Calculated properties

indium monophosphide (InP), P-site O neighboring a vacant In site, charge -1, spin 1/2, about Cs symmetry, nucleus: P with 3 In at 2.55 Å, with the most spin by hybrid DFT (HSE06) (remark: the isotropic part lacks core polarization) → principal ³¹P hyperfine value (smallest in size) 44.3 MHz, principal ³¹P hyperfine value (middle in size) 45.3 MHz, principal ³¹P hyperfine value (largest in size) 760 MHz
the gas-phase protolysis IrCl(CO)3 + HN(CH3)2 → Ir(N(CH3)2)(CO)3 + HCl by collision-limit rate theory on ωB97M-V//ωB97X-D3(BJ) (remark: this method missed its lab check on rates; no saddle was found, and the real rate may be far lower) → log10 of an upper bound on the reaction probability per collision (100 °C, high-pressure limit) -15.7, log10 of an upper bound on the reaction probability per collision (200 °C, high-pressure limit) -12.7, log10 of an upper bound on the reaction probability per collision (300 °C, high-pressure limit) -10.8, log10 of an upper bound on the reaction probability per collision (400 °C, high-pressure limit) -9.4
AlN(0001) with 0.75 F per top-layer Al atom, surface Al atom (bonded to 3 N, and to Cl of the adsorbate; 1.7 Å below the adsorbate-free surface's top heavy atom; one of 2 alike) beside intact adsorbed ZrCl4, surface concentration Γ = 1.00 nm⁻² by r2SCAN on r2SCAN+rVV10 geometries (remark: the slab has an unscreened polarization field; a bond of the surface opens) → Bader charge of Al (ground state) 2.39 e, Bader charge of Al (with the core hole, counting its charge) 2.62 e
OH-terminated α-cristobalite SiO2(101) with 4.9 single Si-OH groups per nm², band of the O-H stretch of weakly hydrogen-bonded OH bonded to Si (the higher in wavenumber of 2 such; one mode per cell) at the reacting site after the step O-MoOCl3* + NH3 → O-MoOCl2(NH2)* + HCl (earlier: MoOCl4 binds at O-H and loses Cl as HCl), in-plane cell area of 1.6 nm² by DFT-PBEsol (remark: such values missed their lab check in r2SCAN+rVV10; the product may have lower forms) → harmonic wavenumber 3605 cm-1
aluminum-assisted abstraction MoOCl4* + Al* → MoOCl3* + AlCl* on Mo(321) precovered with 5.4 Al per nm², in-plane cell area 1.11 nm² by harmonic transition-state theory on optB88-vdW//rev-vdW-DF2 (remark: the same calculation in rev-vdW-DF2 missed its lab check on clean surfaces' barriers; an adsorbed state may be short-lived; it may split as it lands; only an estimate, as no saddle converged; may be too fast, as any rise to the separated fragments isn't counted) → log10 of the forward rate constant in s⁻¹ (200 °C, per site at unit coverages) 8.2, log10 of the forward rate constant in s⁻¹ (300 °C, per site at unit coverages) 9.0, log10 of the forward rate constant in s⁻¹ (400 °C, per site at unit coverages) 9.6
outward B diffusion at Rh(110), B areal density 1.6 nm⁻², from the energetically preferred site 2.15–4.3 Å below the surface to that in the top 2.15 Å by RPBE on rescaled rev-vdW-DF2 geometries (remark: not checked against measurements) → overall barrier (without zero-point energy) 1.76 eV
reaction MoH(Cp)* → Mo(Cp)* + H* on Si-terminated Mo5Si3(110) by rev-vdW-DF2 (remark: this method missed its lab check) → activation barrier from the adsorbed reactant 0.07 eV
(0001)-oriented beta-Si3N4 with surface concentrations of 6.0 NH2/nm2 and 6.0 NH/nm2, reaction N-H* + PO(OMe)3 → N-PO(OMe)2* + MeOH (first ligand exchange), in-plane supercell area of 1.50 nm² by r2SCAN+rVV10 → highest occupied level of the slab (before the step, relative to vacuum) -4.24 eV, lowest unoccupied level of the slab (before the step, relative to vacuum) -0.54 eV, change in the cell's outward dipole (at the transition state, from the surface before the step) -0.25 e Å
o-hafnium(IV) oxide (No. 29), Hf-site La neighboring the H interstitial, charge -1, spin 1/2, about C1 symmetry, nucleus: La with 8 O at 2.26 to 3.02 Å and 1 H at 2.34 Å, part of the defect, 2.34 Å from the atom with the most spin by DD-PBE0 on HSE06 geometries (remark: this charge is never the stable one; the electron may be partly the host's own) → net spin on the atom (in its Voronoi cell) 0.007 electrons
HfN (Fm-3m), randomly placed Ru atoms on Hf sites, 2.9 per 100 lattice sites, or 6% of the Hf sites by DFT-PBEsol (remark: many defects may have changed form on relaxing) → root-mean-square displacement of the atoms from their lattice sites 0.12 Å, largest principal strain against the perfect crystal at equal volume (in any cell, uncertain by up to 2 points) 0.2 %
in-plane Al diffusion along the coincidence interface between Rh(111) and Si-terminated 3C-SiC(111), 4:3 lattice match, 30° rotation, strains of 0.7% and 0.7% in SiC by DFT (r2SCAN) (remark: this method missed its lab check; an idealized interface) → migration barrier of the pair of substitutional Al and a vacancy on Rh sites (along [-101]) 1.65 eV, migration barrier of the pair of substitutional Al and a vacancy on Rh sites (along [1-21]) 1.65 eV
Si0.5Ge0.5(100)-(2×1), with one H on each dimer atom, etch step (*Ge)(*Si)(*SiH)GeF + HF(g) → (*Ge)(*Si)GeF2 + *SiH2 (HF breaking the Ge-Si dimer bond), at the Ge that starts bonded to F at 1.77, Si at 2.40, Si at 2.46 and Ge at 2.44 Å, whose 2.46 Å bond breaks, 1.22 nm² cell by HSE06-D3(BJ)//r2SCAN+rVV10 (remark: its k-points omit Γ, so the gap may be too wide; one random arrangement of the alloy) → calculated gap of the thin slab with its surface states (before the step) 2.03 eV, highest occupied level of the slab (before the step, relative to vacuum) -5.60 eV, lowest unoccupied level of the slab (before the step, relative to vacuum) -3.56 eV, calculated gap of the thin slab with its surface states (at the transition state) 1.98 eV, calculated gap of the thin slab with its surface states (with the products adsorbed) 2.13 eV
gas-phase oxidative addition Ru(dmbd)(CO)2 + GeH4 → RuH(GeH3)(dmbd)(CO)2, dmbd: 2,3-dimethylbutadiene by PW6B95-D3(BJ)//ωB97X-D3(BJ) (remark: the same calculation in ωB97M-V missed its lab check on transition metals' reaction enthalpies; the bond is only partly broken in the product) → reaction enthalpy at 298 K -100.7 kJ/mol
bare cubic bixbyite In2O3(111), band of the antisymmetric In-O stretch of O bonded to Hf and three In (mixed with the In-O stretch of O bonded to Hf and two In; one mode per cell) at the reacting site after the step HfCl4 → HfCl3* + Cl*, in-plane cell area of 1.8 nm² by r2SCAN+rVV10 (remark: such values missed their lab check in r2SCAN+rVV10; the product may have lower forms; less sure, as it couples to atoms that were held) → harmonic wavenumber 468 cm-1
amorphous InGaZnO_x (In/Ga/Zn molar ratio 4/2/3), H atom (neighbours Ga at 1.59 Å (which has 3 O), In at 2.18 Å (5 O); nearest O at 2.45 and 2.55 Å) at an O vacancy holding one H (charge -1; as H on metal; the missing O was bonded to 2 In and 1 Ga; nearest metals In at 1.8 Å, In at 1.8 Å, Ga at 2.1 Å, In at 3.1 Å and Ga at 3.2 Å) by HSE06 on r2SCAN geometries (remark: such values missed their lab check, which had only other elements; a learned potential made the glass; it may ionize in a larger cell; metals trap two of the electrons, and in HSE06 such forms are almost never as stable as charge +1) → quadrupole coupling C_Q of ²H 0.079 MHz, field-gradient asymmetry η 0.06
monoclinic (P21/c) HfO2 with Al on 9.38% of the cation sites and P on 9.38% of the cation sites, stress-free, one quasi-random Hf26Al3P3O64 cell by DFT (LDA) → mean static permittivity (at fixed strain) 16.5, lowest principal static permittivity (at fixed strain) 14.2, middle principal static permittivity (at fixed strain) 16.0, highest principal static permittivity (at fixed strain) 19.2
reaction Al(CH3CH(CH2)CH3)2(hfac)* → Al(CH3CH(CH2)CH3)(hfac)* + CH3CH(CH2)CH3* on Al/Cu-terminated η2-CuAl(001) (axes b < c < a), hfac: hexafluoroacetylacetonate by rev-vdW-DF2 (remark: this method puts whole depositions too far uphill) → reaction energy (each species adsorbed separately) -0.80 eV
amorphous InGaZnO_x (In/Ga/Zn molar ratio 1/4/1), O atom (bonded to 1 In and 2 Ga; 3.85 Å from the defect) at an O vacancy with one H 2.0 Å away (charge -1; as H on metal; the missing O was bonded to 1 In and 2 Ga; the metals nearest to the vacant site are Ga at 1.5 Å, In at 1.6 Å, Ga at 2.3 Å, Ga at 3.3 Å and Zn at 3.6 Å) by DFT (r2SCAN) (remark: not checked against measurements; a learned potential made the glass; metals trap two of the electrons, and in HSE06 such forms are almost never as stable as charge +1; without the cell's charged background, about 0.2 eV higher per unit of positive charge; with the core hole its sign may differ) → initial-state O 1s binding-energy shift (relative to its element's mean in the defect-free film) 0.24 eV, initial-state O 1s binding-energy shift (relative to the same atom without the defect) 0.08 eV
trimolybdenum silicide (Mo3Si) (No. 223), dissolved Fe, Δμi ≤ 0 and vacancy E_f ≥ 0 as the only bounds on the rich limits, no limits from other compounds by DFT (r2SCAN) (remark: this method missed its lab check; this route is in doubt) → equilibrium activation energy of diffusion by Mo vacancies, from its most stable site (Mo-rich) 5.23 eV, equilibrium activation energy of diffusion by Mo vacancies, from its most stable site (Si-rich) 4.06 eV
gaseous Mg2(thd)2(dmamp)2, from the crystal structure (P-1, Z = 1, primitive cell) by rev-vdW-DF2 → lowest harmonic wavenumber 7 cm-1
Ir(111) slab with a p(2×2) array of O adatoms in threefold fcc positions (¼ monolayer), C atom (bonded to H, 2 C and Ir; one of 7 alike) of intact adsorbed (1,5-cyclooctadiene)(ethylcyclopentadienyl)iridium, surface concentration Γ = 0.98 nm⁻² by r2SCAN ΔSCF on r2SCAN+rVV10 geometries (remark: not checked against measurements) → initial-state part of the C 1s shift (relative to C bonded to H, 2 C and Ir in gaseous Ir(EtCp)(cod), a mean over 7 such atoms, after adding the adsorbate-free surface's work function) 1.97 eV
hydroxylated α-Al2O3(0001), with 15.3 bridging OH per nm², Ta atom (in Br5Ta; bonded to 5 Br, and to O of the surface) of reacted TaBr5 (turned into Br5HOTa (with OH from the slab, with no bond to the surface)), coverage 0.73 per nm² by HSE06 ΔSCF on r2SCAN+rVV10 geometries (remark: not checked against measurements; other products may be lower; less sure, as electrons probably drifted into a level that the hole pulls down; less sure for a transition metal in a compound) → core-level Ta 4f7/2 binding-energy shift (relative to Ta bonded to 5 Br in gaseous TaBr5) -2.47 eV
Aurivillius-phase strontium bismuth tantalum oxide (No. 36), Sr-site Si by r2SCAN with HSE06 band edges (remark: the host's gap is unsure) → transition level above valence band (+2/0) 3.52 eV, transition level below conduction band (+2/0) 0.25 eV
diamond (carbon), substitutional Mg neighboring substitutional O, most favourable atomic arrangement for each defect charge by hybrid DFT (HSE06) → relaxation volume (charge -1, Fermi level at the valence band top) 12.2 Å³, relaxation volume (charge -1, Fermi level at the conduction band bottom) 11.4 Å³, slope of the formation energy with tensile biaxial strain in the (001) plane (charge -1, Fermi level at the valence band top, minimum over orientations) -711 meV/%, slope of the formation energy with tensile biaxial strain in the (001) plane (charge -1, Fermi level at the valence band top, maximum over orientations) -470 meV/%, slope of the formation energy with tensile strain under uniaxial stress along [110] (charge -1, Fermi level at the valence band top, minimum over orientations) -425 meV/%, slope of the formation energy with tensile strain under uniaxial stress along [110] (charge -1, Fermi level at the valence band top, maximum over orientations) -219 meV/%
elemental tantalum (Ta) (No. 229), vacancy-assisted diffusion of substitutional Nb on Ta sites, path: the lowest for long-range travel by DFT (r2SCAN) (remark: a rival form or path lies close; the same calculation in PBEsol missed its lab check) → migration volume (positive if pressure raises the barrier) 0.5 Å³, slope of the migration barrier with tensile biaxial strain in the (110) plane (minimum over orientations) -47 meV/%, slope of the migration barrier with tensile biaxial strain in the (110) plane (maximum over orientations) 34 meV/%, slope of the migration barrier with tensile strain under uniaxial stress along [100] (minimum over orientations) -2 meV/%, slope of the migration barrier with tensile strain under uniaxial stress along [100] (maximum over orientations) 0 meV/%
HfZrO4 (Pc), interstitial N, net spin 0 μB at charge -1 and 1 μB at charge -2 by DFT (r2SCAN) (remark: one charge is never the lowest (negative U); the host also self-traps holes; from an extrapolated curve; such barriers missed their lab check, and real ones can be far lower) → Marcus capture barrier (hole capture at charge -2) 0.02 eV
SiH3Cl* → SiH3* + Cl* on CoSi(100) (Co/Si-terminated) with 3.2 nm⁻² of preadsorbed N,N'-dimethylacetamidinate, 1.56 nm² cell, Me-amd: N,N'-dimethylacetamidinate by harmonic transition-state theory on rev-vdW-DF2 (remark: this method missed its lab check on clean surfaces' barriers; the layer rearranges into a lower form than its reference; the layer has a lower arrangement that the search missed) → log10 of the backward rate constant in s⁻¹ (300 °C, per site at unit coverages) 0.7
pristine copper (100) substrate, C atom (in C2H5; bonded to 3 H and C) of the adsorbed product of the step ZnEt2 → ZnEt* + Et*, surface concentration Γ = 0.99 nm⁻² by r2SCAN ΔSCF on r2SCAN+rVV10 geometries (remark: not checked against measurements; the product may have lower forms) → core-level C 1s binding-energy shift (relative to C bonded to 3 H and C in gaseous ZnEt2, after adding the adsorbate-free surface's work function) -1.54 eV, initial-state part of the C 1s shift (relative to C bonded to 3 H and C in gaseous ZnEt2, after adding the adsorbate-free surface's work function) 0.91 eV, final-state (screening) part of the C 1s shift (relative to C bonded to 3 H and C in gaseous ZnEt2, after adding the adsorbate-free surface's work function) -2.45 eV
shorted capacitor of polar (Pca21) Hf0.5Zr0.5O2 (001) on Ti-ended TiN(111) and under Ta-ended TaN(111), 8 cation planes thick, ordered alloy, rock-salt TiN and rock-salt TaN strained to fit the film, abrupt single-domain model, polarization counted from cubic fluorite, polarized toward the top interface by TASK on r2SCAN+rVV10 geometries (remark: the same calculation in HSE06 missed its lab check) → electron barrier (interface that the polarization points away from) 1.27 eV, electron barrier (interface that the polarization points toward) 2.15 eV, hole barrier (interface that the polarization points away from) 4.08 eV, hole barrier (interface that the polarization points toward) 3.21 eV
amorphous In-Ga-Zn oxide (In:Ga:Zn = 5:1:3), H atom (of a hydroxyl; nearest O at 1.008 and 1.62 Å; its O has In at 2.11 Å (which has 6 O), Zn at 2.13 Å (5 O)) at interstitial H (charge +1; as a hydroxyl; nearest metals In at 2.5 Å, In at 2.6 Å, Zn at 2.6 Å, In at 2.7 Å and Zn at 2.7 Å) by DFT (r2SCAN) (remark: such values missed their lab check, which had only other elements; a learned potential made the glass) → quadrupole coupling C_Q of ²H 0.174 MHz, field-gradient asymmetry η 0.01
amorphous indium zinc oxide with an atomic In:Zn ratio of 1:5, 12 non-hydroxyl O atoms (those within 4 Å of the defect) at interstitial H (charge -1; as a hydroxyl; nearest metals Zn at 2.3 Å, Zn at 2.3 Å, Zn at 2.6 Å, In at 2.6 Å and In at 2.6 Å) by DFT (r2SCAN) (remark: not checked against measurements; a learned potential made the glass; metals trap two of the electrons, and in HSE06 such forms are almost never as stable as charge +1; without the cell's charged background, about 0.2 eV higher per unit of positive charge) → mean initial-state O 1s binding-energy shift (relative to the same atoms without the defect) 0.03 eV
initially bare Si(100), with buckled dimers (p(2×2)), after adding 10.2 Cl per nm², one impact of a neutral 50 eV Ar atom, incident along the normal, aimed at a point 0.1 Å from the highest atom, which is Cl, on a line that passes 0.10 Å from Cl 1.0 Å above the top and 1.68 Å from Si at the top, slab at 0 K, depths below the host's highest atom, negative above it by r2SCAN molecular dynamics (remark: one trajectory, not a mean) → kinetic energy of the slab (at 0.8 fs) 0.00 eV, kinetic energy of the slab (at 5 fs) 0.00 eV, kinetic energy of the slab (at 9.2 fs) 0.01 eV, kinetic energy of the slab (at 13.6 fs) 0.50 eV, kinetic energy of the slab (at 18.9 fs) 12.58 eV, kinetic energy of the slab (at 20.3 fs) 19.98 eV